HSE06 predicts that MgSc3Ru2 (P4/mmm) (remark: doubtful) has a N(E) within ~0.2 eV of EF of 0.507 states/eV per atom.
HSE06 gives a (10-10)-oriented SnNi surface (P6_3/mmc) (film 13.6 angstroms in thickness) a theoretical band-gap energy of 0.00 eV.
r2SCAN predicts that Al5InCaBa4 (P-6m2) has a unit-cell parameter a of 6.041 Å and a unit-cell parameter c of 10.91 Å.
PET-OMAD-S (machine-learned potential) predicts that HgTlLiTe2 (C2/m) has a ΔHf of -0.42 eV per atom.
MACE-MPA-0+D3(BJ) (machine-learned potential) gives CdZn4Mg3S2Se2Te4 (P1) a B0 of 51 GPa.
WC predicts that IrCs4O4 (C2/m) has a magnetization M of 0.33 Bohr magnetons per atom.
LDA gives the (100) surface of Sr3AsSb (Pmmn) (7.1 Å film) an EA of 3.41 eV.
HSE06+D3(BJ) gives SiSTe (P-1) a theoretical max. energy gap near EF of 2.599 eV and a theoretical gap between the highest occupied and lowest unoccupied levels of 2.599 eV.
N12 predicts that a neutral indium antisite on the phosphorus site (site 4 of 4) in In8P4As3Sb (P3m1) (48-atom cell, μi = μi(pure element)) (remark: doubtful: it includes the strain energy of another functional's geometry) has a ΔEf of 2.15 eV.
r2SCAN gives In2PdIrMg4 (P-6m2) a unit-cell parameter a of 4.633 Å and a unit-cell parameter c of 8.393 Å.
PBEsol+DMFT predicts that titanium-site tantalum in TiZrMg2O6 (P4mm) (1/4 substitution) has a largest lasting magnetic moment of any d shell in the paramagnetic regime of 0.205 Bohr magnetons and a max. instantaneous d moment of 1.244 Bohr magnetons.
r2SCAN predicts that InLu3O6 (R-3) has a ΔHf of -3.37 eV per atom.
HSE06 predicts that molybdenum-site tungsten in A15 Mo3Ge (8.33% W substitution) has a N(E) within ~0.4 eV of EF of 0.399 states/eV per atom.
r2SCAN predicts that Ga6Y6SeS2 (C2/m) has a mean interatomic distance between selenium and its 6 nearest neighbouring atoms of 2.911 Å and a mean interatomic distance between sulfur and its 6 nearest neighbouring atoms of 2.860 Å.
PBEsol gives a neutral vacant iron site (next to 4 B, 10 Fe and 1 Mn) in CoFe6MnB4 (Cmm2) (36-atom simulation cell) a N(E) within ~0.4 eV of EF of 0.919 states/eV per atom, a spin polarisation near the Fermi level of 2.99 %, a total spin magnetic moment of the cell of 32.58 Bohr magnetons and a largest local spin magnetic moment μ_spin of 2.107 Bohr magnetons.
CAM-B3LYP gives boron-site selenium in hexagonal Mg3BN3 (1/8 substitution) a theoretical gap between the highest occupied and lowest unoccupied levels of 4.469 eV, a total spin magnetic moment of the cell of 1 Bohr magnetons and a largest local spin magnetic moment μ_spin of 0.183 Bohr magnetons.
HSE06 predicts that CaRbH3 (Pm-3m) has a CBM effective mass of 0.48 m_e.
HISS predicts that a (11-20)-oriented HgCd2SSe2 surface (P3m1) (film 4.3 angstroms in thickness) has an IP of 6.48 eV.
LDA predicts that MgCsP (P4/nmm) has a harmonic average of the effective mass of holes over crystal directions of 0.848 m_e.
r2SCAN gives a (110)-oriented Mo3Ta2Ti surface (P4/mmm) (film 6.7 angstroms in thickness) a N(E) within ~0.2 eV of EF of 0.989 states/eV per atom.
OFR2 predicts that a neutral tin antisite on the hafnium site (site 2 of 3) in Hf5C3Sn2 (P-1) (30-atom cell, μi = μi(pure element)) (remark: doubtful: it includes the strain energy of another functional's geometry) has a ΔEf of 4.41 eV.
r2SCAN gives a neutral vacant arsenic site (site 2 of 2) in La6As3TeSe2 (P-1) (36-atom simulation cell) an average outward breathing displacement of the defect's nearest neighbours of 0.082 Å and a max. displacement of host atoms of 0.109 Å.
r²SCAN50 predicts that oxygen-site chlorine (3-fold site) in SnCoNa2O4 (P2/m) (1/16 substitution) (remark: doubtful: the moment doesn't fit the electron count, so bands are partly filled on this k-mesh) has a theoretical max. energy gap near EF of 4.780 eV, a theoretical gap between the highest occupied and lowest unoccupied levels of 0.000 eV, a total spin magnetic moment of the cell of 12 Bohr magnetons and a largest local spin magnetic moment μ_spin of 2.775 Bohr magnetons.
HSE06 gives Ti5Mo3 (P4/mmm) a theoretical band-gap energy of 0.00 eV. When Ti0.625Mo0.375 (alloy, bcc, Im-3m) is measured, the band gap is 0 eV (a metal, no gap).